| formula | space group | case | method | remark | result |
|---|---|---|---|---|---|
| Rh thermal ALD on Rh(100) (precursor: Rh(C5H5)(C2H4)2, reactant: H₂) | - | doses: 10 Pa for 2 s then 100 Pa for 10 s, with 5 s purges | a mean-field microkinetic model on RPBE//rev-vdW-DF2 (worse than guessing on published processes) | this model missed its lab check; the precursor already loosens a ligand as it lands; the model has no sink for the precursor's carbon, so any that stays limits growth | bottom of the ALD process temperature window, scan of 50–400 °C 50 °C |
| monoclinic ZrO₂ | - | magnesium incorporated on the zirconium sublattice neighboring titanium incorporated on the zirconium sublattice, in its lowest form at each charge | r2SCAN | not checked against measurements | trace of the relaxation volume tensor for q = -2, E_F at the VBM -2.7 Å3; relaxation volume for q = -2, E_F at the CBM -2.9 Å3; change in formation energy per unit tensile biaxial strain in the (001) plane for charge state -2 with the Fermi level at the valence band maximum 62 meV/%; strain derivative of the defect formation energy under uniaxial tension along [100], charge state -2, Fermi level at the VBM -56 meV/% |
| In-Ga-Zn oxide (amorphous, 1:1:4 metal atomic ratio) | - | Zn atom (bonded to 3 O; to 4 O without the defect; 1.80 Å from the defect) at an O vacancy (charge 0; the missing O was bonded to 4 Zn; nearest metals Zn at 1.6 Å, Zn at 1.7 Å, Zn at 1.8 Å, Zn at 1.8 Å and Ga at 3.5 Å) | HSE06 on r2SCAN geometries | such values missed their lab check; a learned potential made the glass | ⁶⁷Zn quadrupole coupling constant (C_Q) 9.1 MHz |
| 4H-SiC | P6₃mc, No. 186 | chlorine incorporated on the carbon sublattice neighboring scandium incorporated on the silicon sublattice, 4H polytype, charge -1, spin 1/2, on the hexagonal site of C and the quasi-cubic site of Si, about C1 symmetry | DD-PBE0 on HSE06 geometries | - | integrated spin density summed over all C sites 0.27 electrons; integrated spin density summed over all Cl sites 0.03 electrons; integrated spin density summed over all Sc sites 0.01 electrons; integrated spin density summed over all Si sites 0.69 electrons |
| wurtzite ZnO | P6₃mc, No. 186 | silver incorporated on the zinc sublattice neighboring lithium incorporated on the zinc sublattice, charge -1, spin 1/2, about Cs symmetry, nucleus: Zn with 4 O at 1.94 to 1.99 Å, 3.0 Å from the atom with the most spin, mean of 2 alike | r2SCAN on HSE06 geometries | the isotropic part lacks core polarization | ⁶⁷Zn isotropic hyperfine interaction A_iso -4.91 MHz; ⁶⁷Zn dipolar hyperfine coupling T (A∥ = a_iso + 2T) -0.85 MHz |
| In-Ga-Zn oxide (amorphous, 2:1:3 metal atomic ratio) | - | Zn atom (bonded to 4 O; 2.77 Å from the defect) at an O vacancy holding one H (charge +1; as H on metal; the missing O was bonded to 3 In and 1 Zn; nearest metals In at 2.0 Å, In at 2.1 Å, Zn at 2.5 Å, In at 2.6 Å and Zn at 3.2 Å) | r2SCAN | such values missed their lab check; a learned potential made the glass; the sign means little, as η is near 1 | ⁶⁷Zn quadrupole coupling constant (C_Q) 20.4 MHz; quadrupole asymmetry parameter η 0.90 |
| beta-Ga₂O₃ | C2/m, No. 12 | hafnium incorporated on the gallium sublattice neighboring a gallium monovacancy, charge 0, spin 1, on the Ga site with 4 O at a mean 1.84 Å and the Ga site with 4 O at a mean 1.84 Å, about C2h symmetry, nucleus: O with 4 Ga at 1.88 to 2.10 Å, 2.77 Å from the atom with the most spin, mean of 4 alike | HSE06 | - | ¹⁷O principal hyperfine coupling constant (smallest in magnitude) 0.39 MHz; ¹⁷O A-tensor eigenvalue of intermediate magnitude 0.40 MHz; ¹⁷O principal hyperfine coupling constant (largest in magnitude) -6.12 MHz; core-polarization contribution to the ¹⁷O isotropic hyperfine coupling constant 1.67 MHz |
| polar orthorhombic (Pca21) ZrO₂ with La on 6.25% of the cation sites and Ta on 6.25% of the cation sites | - | (001) film at -2% biaxial strain, one quasi-random Zr28La2Ta2O64 cell, uniform polarization reversal with the polar and spacer layers swapping roles | r2SCAN | not checked against measurements | polarization reversal barrier 31.5 meV per formula unit; E_reversed − E_initial (dopants fixed in place) -3.8 meV per formula unit; ferroelectric polarization P_s along c, half of the total reversal 2P_s 56.2 μC cm⁻² |
| one vanadium atom on an unsupported 1T-PtS₂ monolayer with two sulfur vacancies, one on each side, at the closest possible distance | - | - | rev-vdW-DF2 on r2SCAN+rVV10 geometries | the same calculation in r2SCAN+rVV10 missed its lab check; the empty opening is metastable; a lower state that displaces an atom of the sheet isn't counted | adsorption energy at the most stable site, relative to the isolated atom (positive = bound) 4.98 eV |
| beta-Si₃N₄ | - | magnesium incorporated on the silicon sublattice neighboring a silicon-on-nitrogen antisite, in its lowest form at each charge | DD-r2SCAN | the supercell may bias an open shell's anisotropy; not checked against measurements | lowest principal value of the force dipole tensor at defect charge q = 0 (positive when it dilates the crystal) -2.3 eV; intermediate principal elastic dipole component, charge 0 (sign convention: positive = expansive) 12.6 eV; maximum eigenvalue of the elastic dipole tensor P_ij for q = 0 (positive = expansive) 22.9 eV |
| Au on W's site in amorphous Ta40W35Si25 | - | mean over sites | r2SCAN | a learned potential made the glass | q_Bader(Au) -1.31 e; atomic volume of Au from Bader analysis 20.1 Å3; local magnetic moment of Au 0 μB; first-neighbour distance of the Au atom 2.47 Å |
| Zn2SnO4 | P4122 | interstitial Cu | HSE06 | - | d_NN(Cu–O) at q = +2 1.93 Å; d_NN(Cu–O) at q = +1 1.81 Å |